Computed values

* low-density a-InGaZnO$_{4}$ model with ρ = 5.24 g·cm⁻³, O atom (bonded to 1 In and 2 Ga; 3.53 Å from the defect) at an O vacancy holding one H (charge -1; as H on metal; the missing O was bonded to 2 In and 1 Ga; nearest metals In at 1.6 Å, In at 2.0 Å, In at 2.9 Å, In at 3.5 Å and Ga at 3.5 Å): r²SCAN (remark: not checked against measurements; a learned potential made the glass; metals trap two of the electrons, and in HSE06 such forms are almost never as stable as charge +1; without the cell's charged background, about 0.2 eV higher per unit of positive charge; with the core hole its sign may differ) initial-state contribution to the O 1s binding energy shift from the average over O atoms in the defect-free film -0.14 eV, initial-state contribution to the O 1s binding energy shift, referenced to the same atom with no defect present -0.54 eV